Simulation summary

[transition-state theory on rev-vdW-DF2//r²SCAN+rVV10] NH2/NH-terminated amorphous Si3N4 (4.3 NH2/nm², 4.3 NH/nm²), reaction Mo(CO)6 → MoC6O6(NH2)* (in which the surface's Si-N bond parts, with what it took from the surface in brackets) at a full inhibitor layer of pivalic acid (bound by tBuCOOH + NH2* → C5H9O2* + NH3; 3.4 per nm²), 1.16 nm² surface unit cell, gas-phase pressure of 10 Pa (remark: not checked against measurements; from a constrained structure, not a true saddle; its edge-sharing tetrahedra may be unusually reactive; one patch of a glass that a learned potential made; the final products' energy is unknown; the slab has a lower form; with estimated vibrations): log10(r_net / s⁻¹) per site at 150 °C, competing reactions neglected = -60.6, log10(r_net / s⁻¹) per site at 250 °C, competing reactions neglected = -49.1, log10(r_net / s⁻¹) per site at 350 °C, competing reactions neglected = -41.3
[transition-state theory on optB88-vdW//r²SCAN+rVV10] Cu2O(100) with 5.6 bridging OH per nm² (a model of copper's native oxide), reaction O-H* + HfCl4 → O-HfCl3* + HCl at a full inhibitor layer of aniline (bound by aniline + OH* → C6H6N* + H2O; 4.2 per nm²), 1.43 nm² cell, gas at 10 Pa (remark: not checked against measurements; with estimated vibrations): log10(r_net / s⁻¹) per site at 150 °C, competing reactions neglected = -16.8, log10(r_net / s⁻¹) per site at 250 °C, competing reactions neglected = -13.6, log10(r_net / s⁻¹) per site at 350 °C, competing reactions neglected = -11.4
[transition-state theory on r²SCAN+rVV10] clean (0001) surface of ruthenium, reaction [C4H9S]* + Ru(PhEt)(Et-chd) → [C4H9S]Ru(PhEt)* + Et-chd (Ru(PhEt)(Et-chd) = (1-ethyl-1,4-cyclohexadiene)(ethylbenzene)ruthenium) at a full inhibitor layer of butanethiol (bound by BuSH → C4H9S* + ½ H2; 5.7 per nm²), less one molecule per cell,, 1.57 nm² surface unit cell, gas-phase pressure of 10 Pa (remark: not checked against measurements; a structure isn't fully relaxed; from a constrained structure, not a true saddle; its electronic state is in doubt; the final products' energy is unknown; with estimated vibrations): log10(r_net / s⁻¹) per site at 150 °C, competing reactions neglected = -52.0, log10(r_net / s⁻¹) per site at 250 °C, competing reactions neglected = -42.1, log10(r_net / s⁻¹) per site at 350 °C, competing reactions neglected = -35.4
[transition-state theory on optB88-vdW//r²SCAN+rVV10] pristine (100) surface of TiN, reaction TiCl4 → TiCl3* + Cl* at a full inhibitor layer of acetylacetone (enol) (bound by Hacac → C5H7O2* + ½ H2; 3.4 per nm²), 1.78 nm² surface unit cell, gas-phase pressure of 10 Pa (remark: not checked against measurements; the adsorbed precursor is ionized, so this holds only at about one per cell; the product can fall back, so it assumes a further step that takes 1 s; with estimated vibrations): log10(r_net / s⁻¹) per site at 150 °C, competing reactions neglected = -12.3, log10(r_net / s⁻¹) per site at 250 °C, competing reactions neglected = -12.5, log10(r_net / s⁻¹) per site at 350 °C, competing reactions neglected = -12.6
[transition-state theory on rev-vdW-DF2//r²SCAN+rVV10] non-crystalline HfO2 with 6.7 surface OH groups per square nanometer, reaction O-H* + BuCHCH2 → O-(BuCHCH2·H)* (BuCHCH2 = 1-hexene), 1.19 nm² surface unit cell, gas-phase pressure of 10 Pa (remark: this method missed its lab check on sticking probabilities; includes a surface proton's move; one patch of a glass that a learned potential made; the product can fall back, so it assumes a further step that takes 1 s): log10(r_net / s⁻¹) per site at 150 °C, competing reactions neglected = -12.3, log10(r_net / s⁻¹) per site at 250 °C, competing reactions neglected = -10.9, log10(r_net / s⁻¹) per site at 350 °C, competing reactions neglected = -11.4, log10(r_net / s⁻¹) per site at 450 °C, competing reactions neglected = -12.0
[transition-state theory on HSE06-D3(BJ)//r²SCAN+rVV10] a-MoO3 with 4.1 OH/nm² (Mo native oxide model), reaction O-H* + MoF6 → O-MoF5* + HF, 1.46 nm² surface unit cell, gas-phase pressure of 10 Pa (remark: r2SCAN+rVV10 missed its lab check on sticking probabilities; a higher saddle may lie on the way; an unconfirmed saddle; an upper limit; from a constrained structure, not a true saddle; one patch of a glass that a learned potential made): log10(r_net / s⁻¹) per site at 150 °C, competing reactions neglected = -9.4, log10(r_net / s⁻¹) per site at 250 °C, competing reactions neglected = -7.6, log10(r_net / s⁻¹) per site at 350 °C, competing reactions neglected = -6.4, log10(r_net / s⁻¹) per site at 450 °C, competing reactions neglected = -5.5
[transition-state theory on optB88-vdW//r²SCAN+rVV10] clean (111) surface of platinum, reaction Hf(NMe2)4 → C8H23HfN4* + H* (by C-H scission; Hf(NMe2)4 = tetrakis(dimethylamido)hafnium) at a full inhibitor layer of 3-hexyne (bound by hexyne → C6H9* + ½ H2; 3.0 per nm²), 1.67 nm² surface unit cell, gas-phase pressure of 10 Pa (remark: not checked against measurements; a product has no bond to the surface, and might desorb; assumes that the H is carried off; with estimated vibrations): log10(r_net / s⁻¹) per site at 150 °C, competing reactions neglected = -11.7, log10(r_net / s⁻¹) per site at 250 °C, competing reactions neglected = -10.6, log10(r_net / s⁻¹) per site at 350 °C, competing reactions neglected = -9.9
[transition-state theory on ωB97M-V//r²SCAN+rVV10] amorphous Al2O3 with 7.2 OH per nm², reaction Mo(cht)(CO)3 → Mo(cht)(CO)2* + CO (Mo(cht)(CO)3 = tricarbonyl(cycloheptatriene)molybdenum) at a full inhibitor layer of ethanol (bound by EtOH + OH* → C2H5O* + H2O; 5.4 per nm²), 1.11 nm² cell, gas at 10 Pa (remark: not checked against measurements; from a constrained structure, not a true saddle; one patch of a glass that a learned potential made; the final products' energy is unknown; the slab has a lower form; with estimated vibrations): log10(r_net / s⁻¹) per site at 150 °C, competing reactions neglected = -54.9, log10(r_net / s⁻¹) per site at 250 °C, competing reactions neglected = -44.8, log10(r_net / s⁻¹) per site at 350 °C, competing reactions neglected = -38.0
[transition-state theory on rev-vdW-DF2//r²SCAN+rVV10] non-crystalline SiO2 with 4.1 surface OH groups per square nanometer, reaction O-[C4H12NSi]* + HfCpCl3 → O-Hf(C5H5)Cl2* + [C4H12NSi]Cl (HfCpCl3 = trichloro(cyclopentadienyl)hafnium) at a full inhibitor layer of bis(dimethylamino)dimethylsilane (bound by SiMe2(NMe2)2 + H* → SiC4H12N* + C2H7N; 2.1 per nm²), 1.45 nm² surface unit cell, gas-phase pressure of 10 Pa (remark: not checked against measurements; one patch of a glass that a learned potential made; the slab has a lower form; with estimated vibrations): log10(r_net / s⁻¹) per site at 150 °C, competing reactions neglected = -23.7, log10(r_net / s⁻¹) per site at 250 °C, competing reactions neglected = -19.7, log10(r_net / s⁻¹) per site at 350 °C, competing reactions neglected = -16.9
[transition-state theory on r²SCAN+rVV10] hydroxylated monoclinic ZrO2(-111), with 4.5 bridging OH per nm², reaction O-H* + Mo(C6H6)2 → O-Mo(C6H6)(C6H6·H)*, 1.33 nm² cell, gas at 10 Pa (remark: this method missed its lab check on sticking probabilities; a lower path may exist; a structure isn't fully relaxed; from a constrained structure, not a true saddle; with estimated vibrations): log10(r_net / s⁻¹) per site at 150 °C, competing reactions neglected = -24.5, log10(r_net / s⁻¹) per site at 250 °C, competing reactions neglected = -19.9, log10(r_net / s⁻¹) per site at 350 °C, competing reactions neglected = -16.7, log10(r_net / s⁻¹) per site at 450 °C, competing reactions neglected = -14.4
[transition-state theory on optB88-vdW//r²SCAN+rVV10] bare C54-phase TiSi2(001), reaction [C4H10O3P]H* + Hf(NMe2)4 → [C4H10O3P]Hf(NMe2)3* + HNMe2 (Hf(NMe2)4 = tetrakis(dimethylamido)hafnium) at a full inhibitor layer of butylphosphonic acid (bound by BuPO3H2 → PC4H10O3* + H*; 3.8 per nm²), 1.57 nm² surface unit cell, gas-phase pressure of 10 Pa (remark: not checked against measurements; from a constrained structure, not a true saddle; other bonds change too; the slab has a lower form; the top may be a constrained point on the way into the layer; with estimated vibrations): log10(r_net / s⁻¹) per site at 150 °C, competing reactions neglected = 2.5, log10(r_net / s⁻¹) per site at 250 °C, competing reactions neglected = 0.7, log10(r_net / s⁻¹) per site at 350 °C, competing reactions neglected = -0.5
[transition-state theory on r²SCAN+rVV10] clean (110) surface of tungsten, reaction Mo(NtBu)2(NMe2)2 → Mo(NtBu)(NMe2)2* + NtBu* (Mo(NtBu)2(NMe2)2 = bis(tert-butylimido)bis(dimethylamido)molybdenum) at a full inhibitor layer of (dimethylamino)trimethylsilane (bound by SiMe3(NMe2) → SiC5H14N* + ½ H2; 2.0 per nm²), 1.48 nm² surface unit cell, gas-phase pressure of 10 Pa (remark: not checked against measurements; from a constrained structure, not a true saddle; its electronic state is in doubt; the final products' energy is unknown; the inhibitors move aside, over an unknown barrier; with estimated vibrations): log10(r_net / s⁻¹) per site at 150 °C, competing reactions neglected = -63.6, log10(r_net / s⁻¹) per site at 250 °C, competing reactions neglected = -52.7, log10(r_net / s⁻¹) per site at 350 °C, competing reactions neglected = -45.3